Calculated properties

| Compound | Symmetry | System | Functional | Remark | Result |
|---|---|---|---|---|---|
| ScZr2Bi | Cmcm | (001) surface, 8.5 Å film | HSE06 | doubtful: it includes the strain energy of another functional's geometry | surface energy 1.43 J m-2 |
| tetragonal Mg2In9Sn | P4/mmm | neutral indium vacancy (V_In) (site 4 of 4), 24-atom supercell, elemental reference states | PET-MAD-S 1.6 (machine-learned potential) | - | defect formation enthalpy ΔH_f 0.28 eV |
| orthorhombic Mn2Fe4CoNi4Pd | Pmm2 | - | PET-OMat-S (machine-learned potential) | - | v_t (polycrystal) 2.959 km/s; Debye temperature from elastic wave velocities 430.8 K |
| In3Ga3P2As4 | P1 | - | r²SCAN | - | unit cell dimension a 4.106 Å; b-axis lattice constant 7.140 Å; lattice constant c 10.90 Å |
| D0a NbPt3(100) surface | - | slab thickness = 6.8 Å | r2SCAN+SOC | - | surface energy 1.93 J m-2 |
| CsTl4I5 | Immm | - | PBEsol | - | electron effective mass 0.45 m0 |
| tetragonal Mg8YZn4 | I4/mmm | copper on the magnesium site (Cu_Mg) (14-fold site), sublattice concentration 1/32 | r²SCAN | - | unit cell dimension a 9.697 Å; lattice constant c 5.392 Å; average of the 14 shortest interatomic distances from the doping site 3.072 Å; change in cell volume per atom -1.199 % |
| Cu2ZnSnS4 | I-42m | Zr substituting for Sn, 1 in 4 | r²SCAN | - | calculated widest gap in the density of states around E_F 0.577 eV; calculated energy separation between the highest filled and lowest empty states 0.577 eV |
| tetragonal Ir3Ga2Al | P4/mmm | silicon on the gallium site (Si_Ga), sublattice concentration 1/8 | PBEsol | doubtful: the average over energy may be far from the value at the Fermi level itself, and can even change the other way | density of states N(E) averaged over approximately E_F ± 0.4 eV 0.281 states/eV per atom |
| cubic YScZnIn(110) surface | F-43m | slab thickness = 10.0 Å | LDA | doubtful: it includes the strain energy of another functional's geometry | surface energy 1.29 J m-2 |
| trigonal Y3Ir2NiAl3 | P31m | neutral interstitial aluminum (Al_i), cell size N_atoms = 27 | MS-B86bl | - | density of states N(E) averaged over approximately E_F ± 0.4 eV 0.534 states/eV per atom |
| BaPd2Ga | R-3m | (11-20) surface, 8.8 Å film | r²SCAN | doubtful | density of states N(E) averaged over approximately E_F ± 0.2 eV 0.510 states/eV per atom |